Calculated properties

We ran r²SCAN on Mo substituting for Sn in CaSnO3 [R-3] (1 in 6) (remark: doubtful) and found that its maximum site-projected spin moment is 1.246 Bohr magnetons. We ran r2SCAN+SOC on a (010)-oriented surface of tantalum ruthenium silicide TaRuSi [#62] (7.7 Å thick layer) and found that its DOS near E_F (about ±0.2 eV) is 0.797 states/eV per atom. We ran r²SCAN on the (110) surface of Li2Ta3N5 [C2/m] (7.7 Å film) and found that its avg. NN distance r_NN is 1.984 Å, its z_max − z_min of the slab's atomic positions is 7.405 Å and its smallest interatomic separation is 1.872 Å. We ran WC on the yttrium palladium silicide YPd2Si2 [#139] and found that its DOS near E_F (about ±0.2 eV) is 0.507 states/eV per atom. When Ni substituting for Cu in Cu2In2Sb [C2/m] (1 in 12) is calculated with PBEsol, the substitution energy E_sub is -0.4 eV. When a (110)-oriented surface of ZrHfCSi [#123] (10.0 Å thick layer) is calculated with r²SCAN, the calculated band gap is 0.0 eV. We ran r²SCAN on Au at the Pt position (Au_{Pt}) in Sr-Pt compound Sr3Pt [#149] (1-in-6 replacement) and found that its a-axis length is 7.473 Å, its lattice parameter c is 7.119 Å, its avg. dopant–NN distance (6 neighbors) is 3.114 Å and its atomic volume change ΔΩ/Ω_0 is 1.270 %. When the (11-20) surface of CoCu2 [P-6m2] (3.7 Å film) is calculated with HSE06 (remark: doubtful), the spin polarization near the Fermi level is 7.33 %.